Simulation summary

According to r²SCAN+rVV10, cubic germanium(100) grown on orthorhombic ruthenium diarsenide (101) has a W_sep of 1.80 J/m², a shortest nearest-neighbour distance across the interface of 2.43 Å and a potential step due to the interface dipole of -0.36 eV. At the r²SCAN+rVV10 level, Ta(110) on ZnO(10−10) (wurtzite structure) shows an equilibrium interfacial distance d_0 of 1.92 Å. At the r²SCAN+rVV10 level, Fm-3m LaTe(100) on R-3 MgPSe3(0001) shows a shortest nearest-neighbour distance across the interface of 2.85 Å and a potential step due to the interface dipole of -1.60 eV. According to r²SCAN+rVV10 with HSE06 band edges, silver(111) deposited on tungsten trioxide (010) has a Φ_Bn of 0.13 eV. According to r²SCAN with HSE06 band edges, the interface between dinickel silicide and silicon(110), with Er segregated at the interface (remark: this method failed its lab check; 4f levels left out) has a Φ_Bn of 0.39 eV and a Φ_Bp of 0.73 eV. At the r²SCAN+rVV10 with HSE06 band edges level, C2/m Sb2AsS2(20-1) on P4/nmm AgLaOS(001) shows a VBO (Sb2AsS2 relative to AgLaOS) of 0.33 eV and a CBO (Sb2AsS2 relative to AgLaOS) of -1.45 eV. According to r2SCAN, amorphous Sr0.6B0.4O0.73N0.31 on GaSb (remark: a learned potential made the glass; this method failed its lab check) has a mass density of the insulator of 3.552 g/cm3 and an ion-clamped dielectric constant of the insulator of 3.006. At the r²SCAN+rVV10 level, orthorhombic zirconia(210) grown on hexagonal tungsten carbide (11-20) (remark: this method missed its lab check) shows an out-of-plane high-frequency dielectric constant of the film of 4.98. At the r²SCAN+rVV10 level, CuZn(110) deposited on strontium oxide (001) shows an equilibrium interfacial distance d_0 of 2.80 Å. At the r²SCAN+rVV10 level, tetragonal magnesium germanium arsenide (110) deposited on tetragonal zinc germanium arsenide (110) (remark: not checked against measurements) shows a VBO (MgGeAs2 relative to ZnGeAs2) of -0.38 eV and a CBO (MgGeAs2 relative to ZnGeAs2) of 0.24 eV. At the r²SCAN+rVV10 with HSE06 band edges level, rhombohedral neodymium aluminate (11-20) deposited on orthorhombic zirconia(110) (remark: 4f levels left out) shows a VBO (NdAlO3 relative to ZrO2) of 0.91 eV and a CBO (NdAlO3 relative to ZrO2) of 1.09 eV. At the r2SCAN level, the interface between RhSn and 4H-SiC(0001) shows an areal energy density of the interface of 1.38 J/m². According to a dielectric-dependent hybrid with spin–orbit coupling, the β-(AlxIn1−x)2O3 (x = 0.75)/β-Ga2O3 heterojunction, pseudomorphic on β-Al0.5In0.25Ga1.25O3(010) has a CBO (β-Ga2O3 relative to β-Al1.5In0.5O3) of -0.823 eV, a computed band gap E_g of β-Al1.5In0.5O3 of 6.049 eV and a computed band gap E_g of β-Ga2O3 of 4.993 eV. At the r²SCAN with HSE06 band edges level, the interface between PtSb and silicon(001) (remark: this method failed its lab check) shows a Φ_Bn of 0.75 eV and a Φ_Bp of 0.37 eV. At the HSE06 level, fluorine interstitial at the NiSi(001)/Si(001) interface (1.12·10¹⁴ at./cm²) (remark: another sort of site lies lower; a nearly equal site gives another shift; the contact is strongly strained; an idealized interface; the same calculation in r2SCAN failed its lab check) shows a dopant segregation energy (interface minus Si bulk) of -2.06 eV, a ΔE_seg (NiSi bulk → interface) of -3.66 eV and an impurity energy in bulk NiSi relative to bulk silicon of 1.60 eV. At the HSE06 level, Er3Si5(11-21)/Si(001) contact with B dopant atoms on interfacial Si sites (1.69·10¹⁴ at./cm²) (remark: another sort of site lies lower; a lone dopant may differ; an idealized interface; the same calculation in r2SCAN failed its lab check) shows a barrier height for electrons (Φ_B,n) of 0.75 eV and a φ_B,p of 0.40 eV. According to r²SCAN+rVV10, silver(111) deposited on calcium fluoride (111) (remark: this method failed a lab check: a work of adhesion's change between two substrates) has a W_sep of 0.40 J/m², a W_ad (capped at 2γ_metal) of 0.40 J/m² and a contact angle θ of 132 °. According to r²SCAN+rVV10, tetragonal cobalt distannide (110) grown on hexagonal cadmium bromide (0001) [4H polytype] has a shortest nearest-neighbour distance across the interface of 3.58 Å and a potential step due to the interface dipole of 0.13 eV. At the r²SCAN+rVV10 level, cubic vanadium dihydride (111) grown on 6H silicon carbide (10-10) shows a shortest nearest-neighbour distance across the interface of 2.02 Å. According to r2SCAN, Ti5Si3(10-11)/Si(001) contact with Te dopant atoms on interfacial Si sites (1.69·10¹⁴ at./cm²) (remark: the contact is strongly strained; a lone dopant may differ; an idealized interface; this method failed its lab check) has an energy on the substitutional site in the interior of Si relative to the main interface site of 1.25 eV, an E(Si site, 7th Si atomic layer) − E(main interface site) of 1.18 eV, a substitutional impurity energy in the third atomic plane of silicon, referenced to the principal interface site of 0.15 eV, an energy for Si-site substitution in the second atomic layer of Si with respect to the main interfacial site of 0.00 eV, a substitutional impurity energy in the first atomic plane of silicon, referenced to the principal interfacial site of 0.17 eV and an E(Si site, 4th atomic layer of Ti5Si3) − E(main interface site) of 0.15 eV. According to r2SCAN, the interface between ErZn12 and 6H-SiC(000-1) has an areal energy density of the interface of 1.89 J/m². At the r²SCAN+rVV10 level, tetragonal zinc silicon arsenide (110) grown on cubic copper(I) chloride (110) shows a W_sep of 0.86 J/m², a smallest atom-to-atom distance between the two slabs of 2.25 Å and an interface dipole barrier of 0.11 eV. At the HSE06 with spin–orbit coupling level, the germanium/AlAs1−xSbx (x = 0.125) heterojunction, pseudomorphic on GaAs(110) (remark: this method failed a lab check: barrier for electrons) shows a CBO (AlAs0.875Sb0.125 relative to Ge) of -0.064 eV. According to r²SCAN+rVV10, gallium selenide (0001) [P-6m2] grown on cubic magnesium selenide (100) has a W_sep of 0.24 J/m², a shortest nearest-neighbour distance across the interface of 3.61 Å and a potential step due to the interface dipole of -0.05 eV.